Simulation summary

- amorphous In-Ga-Zn oxide (In:Ga:Zn = 2:1:1), O atom (bonded to 2 In and 2 Zn; 2.49 Å from the defect) at an O vacancy with one H 2.6 Å away (charge -1; as H on metal; the missing O was bonded to 1 In, 1 Ga and 2 Zn; the metals nearest to the vacant site are Ga at 1.6 Å, In at 1.7 Å, Zn at 2.2 Å, Zn at 2.3 Å and Zn at 3.6 Å): DFT-r2SCAN (remark: not checked against measurements; a learned potential made the glass; metals trap two of the electrons, and in HSE06 such forms are almost never as stable as charge +1; without the cell's charged background, about 0.2 eV higher per unit of positive charge; with the core hole its sign may differ) O 1s binding energy shift without final-state effects, relative to the O average in the defect-free film 0.01 eV, initial-state oxygen 1s core-electron binding energy minus that of the same atom without the defect 0.14 eV
- amorphous InGaZnO_x (In/Ga/Zn molar ratio 3/1/2), O vacancy holding one H (charge -1; with two electrons trapped on metals): DFT-r2SCAN (remark: not checked against measurements; a learned potential made the glass; without the cell's charged background, about 0.2 eV higher per unit of positive charge; with the core hole its sign may differ; most sites may ionize in a larger cell; some sites aren't minima in HSE06; some sites include a lasting rearrangement of the glass; most sites are probably less stable than at charge +1) site-averaged initial-state chemical shift of the O 1s binding energy (mean for neighbouring O atoms up to 4 Å from the defect, relative to their own defect-free values, 22 defect sites) -0.06 eV, initial-state ΔE$_B$(O 1s) (mean for the defect's O neighbors within 4 Å, referenced to the same atoms in the defect-free cell, lowest of 22 sites) -0.22 eV, initial-state O 1s core-level shift (CLS) in binding energy, averaged over O within a 4 Å radius of the defect versus the same atoms in the pristine host, highest among 22 defect sites 0.12 eV
- amorphous InGaZnO_x (In/Ga/Zn molar ratio 10/1/1), O atom (bonded to 4 In; 3.68 Å from the defect) at an O vacancy (charge +2; the missing O was bonded to 4 In; nearest metals In at 2.1 Å, In at 2.4 Å, In at 2.4 Å, In at 2.7 Å and In at 3.6 Å): DFT-r2SCAN (remark: not checked against measurements; a learned potential made the glass; without the cell's charged background, about 0.2 eV higher per unit of positive charge; with the core hole its sign may differ) O 1s binding energy shift without final-state effects, relative to the O average in the defect-free film 0.10 eV, initial-state oxygen 1s core-electron binding energy minus that of the same atom without the defect 0.00 eV
- non-crystalline Ga$_2$O$_3$, O atom (bonded to 3 Ga; 3.12 Å from the defect) at interstitial H (charge -1; as H on metal; nearest metals Ga at 1.5 Å, Ga at 2.5 Å, Ga at 2.8 Å, Ga at 3.0 Å and Ga at 3.2 Å): DFT-r2SCAN (remark: not checked against measurements; a learned potential made the glass; usually not the lowest form at this charge; includes a lasting rearrangement of the glass; without the cell's charged background, about 0.2 eV higher per unit of positive charge; with the core hole its sign may differ) O 1s binding energy shift without final-state effects, relative to the O average in the defect-free film -0.10 eV, initial-state oxygen 1s core-electron binding energy minus that of the same atom without the defect 0.03 eV
- amorphous In-Zn oxide (In:Zn = 1:1), O atom (bonded to 3 In and 1 Zn; 3.64 Å from the defect) at interstitial H (charge -1; as a hydroxyl; nearest metals Zn at 2.3 Å, In at 2.5 Å, Zn at 2.5 Å, Zn at 2.7 Å and In at 3.0 Å): DFT-r2SCAN (remark: not checked against measurements; a learned potential made the glass; it may ionize in a larger cell; metals trap two of the electrons, and in HSE06 such forms are almost never as stable as charge +1; includes a lasting rearrangement of the glass; without the cell's charged background, about 0.2 eV higher per unit of positive charge; with the core hole its sign may differ) O 1s binding energy shift without final-state effects, relative to the O average in the defect-free film 0.25 eV, initial-state oxygen 1s core-electron binding energy minus that of the same atom without the defect -0.22 eV
- amorphous Ga-Zn oxide (Ga:Zn = 1:1), O atom (bonded to 1 Ga and 3 Zn; 3.26 Å from the defect) at interstitial H (charge +1; as a hydroxyl; nearest metals Ga at 2.4 Å, Zn at 2.4 Å, Ga at 3.0 Å, Zn at 3.1 Å and Zn at 3.5 Å): DFT-r2SCAN (remark: not checked against measurements; a learned potential made the glass; without the cell's charged background, about 0.2 eV higher per unit of positive charge; with the core hole its sign may differ) O 1s binding energy shift without final-state effects, relative to the O average in the defect-free film 0.25 eV, initial-state oxygen 1s core-electron binding energy minus that of the same atom without the defect -0.02 eV
- amorphous InGaZnO_x (In/Ga/Zn molar ratio 2/3/1), O atom (bonded to 3 In and 1 Ga; 3.56 Å from the defect) at an O vacancy (charge 0; the missing O was bonded to 2 Ga and 1 Zn; nearest metals Ga at 1.5 Å, Zn at 1.8 Å, In at 2.5 Å, Ga at 3.0 Å and Zn at 3.2 Å): DFT-r2SCAN (remark: not checked against measurements; a learned potential made the glass; with the core hole its sign may differ) O 1s binding energy shift without final-state effects, relative to the O average in the defect-free film 0.11 eV, initial-state oxygen 1s core-electron binding energy minus that of the same atom without the defect -0.01 eV
- amorphous In-Ga oxide (In:Ga = 2:1), O atom (bonded to 2 In and 2 Ga; 3.88 Å from the defect) at an O vacancy (charge 0; the missing O was bonded to 3 In; nearest metals In at 1.6 Å, In at 1.9 Å, In at 2.3 Å, In at 3.3 Å and In at 3.5 Å): DFT-r2SCAN (remark: not checked against measurements; a learned potential made the glass; with the core hole its sign may differ) O 1s binding energy shift without final-state effects, relative to the O average in the defect-free film 0.88 eV, initial-state oxygen 1s core-electron binding energy minus that of the same atom without the defect 0.02 eV
- amorphous GaZnO_x (Ga/Zn = 1/2), O atom (bonded to 4 Zn; 3.69 Å from the defect) at an O vacancy holding two H (charge +2; as one H on metal and a hydroxyl; the missing O was bonded to 1 Ga and 3 Zn; nearest metals Ga at 1.7 Å, Zn at 2.3 Å, Zn at 2.8 Å, Zn at 3.0 Å and Zn at 3.4 Å): DFT-r2SCAN (remark: not checked against measurements; a learned potential made the glass; without the cell's charged background, about 0.2 eV higher per unit of positive charge; with the core hole its sign may differ) O 1s binding energy shift without final-state effects, relative to the O average in the defect-free film 0.04 eV, initial-state oxygen 1s core-electron binding energy minus that of the same atom without the defect 0.03 eV
- amorphous InGaZnO_x (In/Ga/Zn molar ratio 2/1/3), O atom (bonded to 2 Ga and 1 Zn; 3.43 Å from the defect) at interstitial H (charge +1; as a hydroxyl; nearest metals Ga at 2.5 Å, In at 2.5 Å, Ga at 2.8 Å, Zn at 2.9 Å and In at 2.9 Å): DFT-r2SCAN (remark: not checked against measurements; a learned potential made the glass; without the cell's charged background, about 0.2 eV higher per unit of positive charge; with the core hole its sign may differ) O 1s binding energy shift without final-state effects, relative to the O average in the defect-free film -0.13 eV, initial-state oxygen 1s core-electron binding energy minus that of the same atom without the defect 0.12 eV
- amorphous InZnO_x (In/Zn = 1/2), O atom (bonded to 1 In and 3 Zn; 3.32 Å from the defect) at interstitial H (charge +1; as a hydroxyl; nearest metals Zn at 2.3 Å, In at 2.5 Å, In at 2.6 Å, In at 2.8 Å and In at 2.9 Å): DFT-r2SCAN (remark: not checked against measurements; a learned potential made the glass; without the cell's charged background, about 0.2 eV higher per unit of positive charge; with the core hole its sign may differ) O 1s binding energy shift without final-state effects, relative to the O average in the defect-free film 0.28 eV, initial-state oxygen 1s core-electron binding energy minus that of the same atom without the defect 0.11 eV
- amorphous In-Ga-Zn oxide (In:Ga:Zn = 1:1:4), O atom (bonded to 1 In, 2 Ga and 1 Zn; to 1 In and 2 Ga without the defect; 3.04 Å from the defect) at interstitial H (charge -1; as H on metal; nearest metals Zn at 1.6 Å, Ga at 2.2 Å, Ga at 2.6 Å, Ga at 3.0 Å and Zn at 3.1 Å): DFT-r2SCAN (remark: not checked against measurements; a learned potential made the glass; usually not the lowest form at this charge; includes a lasting rearrangement of the glass; without the cell's charged background, about 0.2 eV higher per unit of positive charge; with the core hole its sign may differ) O 1s binding energy shift without final-state effects, relative to the O average in the defect-free film 0.05 eV, initial-state oxygen 1s core-electron binding energy minus that of the same atom without the defect 0.06 eV
- amorphous In-Zn oxide (In:Zn = 1:3), O atom (bonded to 1 In and 3 Zn; 2.98 Å from the defect) at interstitial H (charge -1; as a hydroxyl; nearest metals Zn at 2.4 Å, Zn at 2.4 Å, Zn at 2.7 Å, Zn at 2.8 Å and Zn at 2.9 Å): DFT-r2SCAN (remark: not checked against measurements; a learned potential made the glass; it may ionize in a larger cell; metals trap two of the electrons, and in HSE06 such forms are almost never as stable as charge +1; includes a lasting rearrangement of the glass; without the cell's charged background, about 0.2 eV higher per unit of positive charge; with the core hole its sign may differ) O 1s binding energy shift without final-state effects, relative to the O average in the defect-free film 0.08 eV, initial-state oxygen 1s core-electron binding energy minus that of the same atom without the defect -0.39 eV
- amorphous InGaZnO_x (In/Ga/Zn molar ratio 1/2/1), O atom (bonded to 2 Ga and 1 Zn; 3.21 Å from the defect) at an O vacancy holding two H (charge +2; as one H on metal and a hydroxyl; the missing O was bonded to 2 Ga and 1 Zn; nearest metals Ga at 1.6 Å, Zn at 2.7 Å, Ga at 2.8 Å, Ga at 2.8 Å and Ga at 3.1 Å): DFT-r2SCAN (remark: not checked against measurements; a learned potential made the glass; without the cell's charged background, about 0.2 eV higher per unit of positive charge; with the core hole its sign may differ) O 1s binding energy shift without final-state effects, relative to the O average in the defect-free film 0.31 eV, initial-state oxygen 1s core-electron binding energy minus that of the same atom without the defect 0.05 eV
- amorphous Ga-Zn oxide (Ga:Zn = 5:1), O atom (bonded to 3 Ga; 3.83 Å from the defect) at an O vacancy with two H 2.7 and 4.2 Å away (charge +2; as one H on metal and a hydroxyl; the missing O was bonded to 3 Ga; the metals nearest to the vacant site are Ga at 2.0 Å, Ga at 2.1 Å, Ga at 2.4 Å, Ga at 2.8 Å and Ga at 3.4 Å): DFT-r2SCAN (remark: not checked against measurements; a learned potential made the glass; without the cell's charged background, about 0.2 eV higher per unit of positive charge; with the core hole its sign may differ) O 1s binding energy shift without final-state effects, relative to the O average in the defect-free film 0.54 eV, initial-state oxygen 1s core-electron binding energy minus that of the same atom without the defect 0.06 eV
- amorphous In-Ga-Zn oxide (In:Ga:Zn = 3:1:1), O atom (bonded to 4 In; 3.26 Å from the defect) at an O vacancy holding two H (charge 0; as two H on metals; the missing O was bonded to 4 In; nearest metals In at 2.1 Å, In at 2.2 Å, In at 2.4 Å, In at 2.6 Å and In at 3.8 Å): DFT-r2SCAN (remark: not checked against measurements; a learned potential made the glass; the structure isn't a minimum in HSE06; with the core hole its sign may differ) O 1s binding energy shift without final-state effects, relative to the O average in the defect-free film 0.38 eV, initial-state oxygen 1s core-electron binding energy minus that of the same atom without the defect -0.04 eV